Compound	Symmetry	Case	Method	Remark	Formation enthalpy [eV]
BaCuAsS$_4$	I-4, no. 82	neutral $\mathrm{V_{As}}$, 28-atom supercell, referenced to the pure elements	r2SCAN	-	2.7
ordered In$_{0.875}$Al$_{0.125}$As	R3m, no. 160	neutral $\mathrm{In_{i}}$, 48-atom supercell, referenced to the pure elements	r2SCAN	-	2.7
Al$_6$As$_5$Sb	R3, no. 146	neutral $\mathrm{V_{Al}}$ (site 4 of 4), 48-atom supercell, referenced to the pure elements	SevenNet-0 (machine-learned potential)	-	2.1
Ba$_2$ScPbO$_6$	Fm-3m, no. 225	neutral $\mathrm{C_{i}}$, 30-atom supercell, referenced to the pure elements	PET-MAD-S 1.6 (machine-learned potential)	-	-3.5
Sr$_3$Zn$_8$Ga$_3$	P-1, no. 2	neutral $\mathrm{V_{Sr}}$ (next to 4 Ga and 12 Zn), 28-atom supercell, referenced to the pure elements	r2SCAN	-	2.1
Ba2ScRuO6	#225	neutral Ba_i center, 30-atom simulation cell, with respect to the elemental phases	r2SCAN	not the ground state	7.9
RbKAgP	Amm2, no. 38	neutral $\mathrm{P_{Ag}}$, 32-atom supercell, referenced to the pure elements	r2SCAN+D3(BJ)-ATM	-	0.7
TaNb7	I4/mmm	neutral Nb vacancy (site 1 of 3), 32-atom cell, Ta-rich	HSE06	doubtful: it includes the strain energy of another functional's geometry	3.3
Fe3CoPd2Ni6	Pm	neutral Ni-on-Pd antisite (next to 2 Co, 4 Fe, 4 Ni and 2 Pd), 24-atom cell, from the pure elements	HSE06	doubtful: it includes the strain energy of another functional's geometry	0.0
NiCu$_2$Al	I-4m2, no. 119	neutral $\mathrm{V_{Cu}}$ (site 1 of 2), 32-atom supercell, referenced to the pure elements	PBEsol	-	1.2
Cu$_6$BiO$_8$	Fm-3m, no. 225	neutral $\mathrm{C_{i}}$, 30-atom supercell, referenced to the pure elements	AM05	doubtful: it includes the strain energy of another functional's geometry	1.3
LaPd$_9$In$_2$	P4/mmm, no. 123	neutral $\mathrm{V_{Pd}}$ (site 1 of 4), 24-atom supercell, referenced to the pure elements	HSE06	doubtful: it includes the strain energy of another functional's geometry	1.3
half-Heusler GdNiBi	-	neutral $\mathrm{O_{i}}$, 24-atom supercell, referenced to the pure elements	PBEsol	-	-1.7
Sc$_8$Se	P-62m, no. 189	neutral $\mathrm{V_{Sc}}$ (12-fold site), Se-rich case, periodic cell with 27 atoms	MACE-MPA-0 (machine-learned potential)	-	1.2
CaAuZn$_2$Ge	I4mm, no. 107	neutral $\mathrm{V_{Au}}$, 25-atom supercell, referenced to the pure elements	PBEsol	-	1.7
HfIrGe	P6$_3$mc, no. 186	neutral $\mathrm{V_{Ir}}$, 36-atom supercell, referenced to the pure elements	HSE06	doubtful: it includes the strain energy of another functional's geometry	2.1
γ-PbGe$_4$O$_9$	-	neutral $\mathrm{V_{O}}$ (site 5 of 5), 28-atom supercell, referenced to the pure elements	MACE-MPA-0 (machine-learned potential)	-	4.0
As$_8$Te$_3$	C2/m, no. 12	neutral $\mathrm{V_{As}}$ (site 3 of 4), Te-rich case, periodic cell with 33 atoms	MACE-MPA-0 (machine-learned potential)	doubtful: it includes the strain energy of another functional's geometry	-0.3
Pt$_9$Zn$_2$In	P4/mmm, no. 123	neutral $\mathrm{V_{Pt}}$ (site 2 of 4), 24-atom supercell, referenced to the pure elements	HSE06	doubtful: it includes the strain energy of another functional's geometry	1.5
HgZnTe2	C222	neutral Te-on-Zn antisite (site 2 of 2), 24-atom cell, from the pure elements	PET-OMAD-S (machine-learned potential)	-	2.2
Pd$_2$Se$_3$	-	neutral $\mathrm{Pd_{Se}}$ (3-fold site) in a sheet, Pd-rich case, periodic cell with 20 atoms	r2SCAN	-	1.4
In5AlAs3Sb3	Pm	neutral In vacancy (site 2 of 5), 24-atom cell, from the pure elements	SCAN	doubtful: it includes the strain energy of another functional's geometry	2.8
RbAlS$_2$	C2, no. 5	neutral $\mathrm{V_{Rb}}$, 32-atom supercell, referenced to the pure elements	HSE06	doubtful: it includes the strain energy of another functional's geometry	4.3
Ba2Ti5O9	P4/mmm	neutral O vacancy (site 1 of 4), 32-atom cell, from the pure elements	r2SCAN+D3(BJ)-ATM	-	7.2
Cd3SnTe4	I-42m	neutral Cd vacancy (site 2 of 2), 32-atom cell, from the pure elements	PBEsol	doubtful	0.6
ZrSn$_4$S$_2$Se$_8$	P3m1, no. 156	neutral $\mathrm{V_{Sn}}$ (site 3 of 4), 45-atom supercell, referenced to the pure elements	r2SCAN+D3(BJ)	doubtful: the cell's symmetry or starting geometry may have kept it from a lower structure	5.6
InGa$_5$AlAs$_7$	R3m, no. 160	neutral $\mathrm{V_{As}}$ (site 4 of 7), 42-atom supercell, referenced to the pure elements	r2SCAN+D3(BJ)-ATM	doubtful: it includes the strain energy of another functional's geometry	3.7
CsBiSTe	R3m, no. 160	neutral $\mathrm{V_{Te}}$, 28-atom supercell, referenced to the pure elements	LDA	doubtful: it includes the strain energy of another functional's geometry	1.9
InGa$_3$Se$_4$Te$_2$	Cm, no. 8	neutral $\mathrm{V_{Te}}$ (next to 1 Ga and 2 In), 30-atom supercell, referenced to the pure elements	PBEsol	-	1.5
Mg$_3$CdZn$_3$O$_7$	R3m, no. 160	neutral $\mathrm{V_{Zn}}$ (site 3 of 3), 42-atom supercell, referenced to the pure elements	r2SCAN	-	6.1
CsKZnSn	Ama2	neutral Cs vacancy, 32-atom cell, from the pure elements	PBEsol	-	1.0
ordered In$_{0.75}$Ga$_{0.25}$Sb	Pmm2, no. 25	neutral $\mathrm{Sb_{i}}$, 32-atom supercell, referenced to the pure elements	vdW-DF-cx	doubtful: it includes the strain energy of another functional's geometry	2.7